Computed values

r2SCAN+rVV10 gives the ligand transfer F* + SnCl4 → Cl* + SnFCl3, which hands Cl to a top Mg atom (originally bonded to 5 F) on MgF2(110) (1.58 nm² cell) (remark: the saddle may be that of another motion) a Bader charge of the reacting Mg atom at the transition state of 1.79 e, a Bader charge of the reacting F atom at the transition state of -0.82 e, a Bader charge of the reacting Sn atom at the transition state of 2.31 e and a Bader charge of the reacting Cl atom at the transition state of -0.84 e.